First-principles data

[r2SCAN] monoclinic As3C3Ta2V4 [#15]: NN V–C separation = 2.08 angstrom, NN Ta–C separation = 2.15 angstrom, NN V–As separation = 2.56 angstrom
[r2SCAN] Y2RhAuIn4 [Amm2]: NN Rh–In separation = 2.73 angstrom, NN Au–In separation = 2.80 angstrom, NN Y–Rh separation = 2.98 angstrom, NN Y–Au separation = 3.05 angstrom